Calculated properties

TaCo4Au (F-43m)
functional: HSE06
remark: doubtful
volume per atom: 13.6 Å³/atom

Ti3Co2Cu (P4/mmm), +2.25% shear, axes [001] and [100]
functional: HSE06
theoretical band gap: 0.00 eV